bixbyite In2O3 (Ia-3), Mn on In's site, on the 24d site with 6 O neighbours at a mean 2.19 Å, with the pure elements as reservoirs by HSE06 hybrid DFT (remark: a hybrid suits this metal reservoir poorly; not checked against measurements) -> formation energy with Fermi level at valence band top (charge +2) -2.34 eV
zinc-blende AlAs, manganese replacing aluminum, in the growth that favours it most, with chemical potentials relative to the elements of -0.51 eV for Mn and -0.73 eV for Al by r2SCAN with HSE06 band edges (remark: a lower state may be missing; the defect may not keep this charge in a larger cell; not checked against measurements) -> formation energy with Fermi level at valence band top (charge +2) 1.48 eV
3C-SiC (No. 216), calcium replacing carbon, in the growth that favours it most, with chemical potentials relative to the elements of -0.63 eV for Ca and -0.03 eV for C by r2SCAN with HSE06 band edges (remark: not converged with the cell's size; an unsure finite-size correction; not checked against measurements) -> formation energy with Fermi level at valence band top (charge +4) 5.72 eV, formation energy with Fermi level at valence band top (charge +3) 6.07 eV
tetragonal HfO$_2$, scandium replacing hafnium, in the growth that favours it most, with chemical potentials relative to the elements of -8.04 eV for Sc and -9.07 eV for Hf by r2SCAN with HSE06 band edges (remark: not checked against measurements) -> formation energy with Fermi level at valence band top (charge +1) 0.12 eV, formation energy with Fermi level at valence band top (charge 0) 1.88 eV, formation energy with Fermi level at valence band top (charge -1) 2.73 eV, formation energy with Fermi level in mid gap -0.45 eV